Computed values

At the GFN1-xTB (tight binding) level, orthorhombic Pb4SSe2Te [Pmm2, orthorhombic] (under 3 GPa) shows an average volume per atom of 25.6 Å³ per atom.
According to DFT-PBE, CuPt-ordered GaAlAs2 has an average volume per atom of 23.7 Å³ per atom.
According to vdW-DF-cx, Ag2CuSn [Pmm2] has an average volume per atom of 17.3 Å³ per atom.
At the SevenNet-l3i5+D3(BJ) (machine-learned potential) level, monoclinic SnC3O8 [C2, monoclinic] shows an average volume per atom of 9.7 Å³ per atom.